Simulation summary

r2SCAN+D3(BJ) predicts that InAsS [C2/m] has an average distance from the As site to its 3 nearest neighbors of 2.557 angstrom.